Calculated properties

Calculations on transfer of the CH$_3$C(CH)C(CH$_2$)CH$_3$ ligand from adsorbed Ru(CH$_3$C(CH)C(CH$_2$)CH$_3$) to the Ru(0001) surface, giving Ru* and CH$_3$C(CH)C(CH$_2$)CH$_3$* with harmonic transition-state theory on optB88-vdW//rev-vdW-DF2 (remark: the same calculation in rev-vdW-DF2 missed its lab check on barriers) yield a log10(k$_f$/s⁻¹) at 200 °C of 9.9, a log10(k$_f$/s⁻¹) at 300 °C of 10.4, a log10(k$_f$/s⁻¹) at 400 °C of 10.7 and a lg(k$_{rev}$/s⁻¹) at 300 °C, site-normalised, unit coverages of 8.1.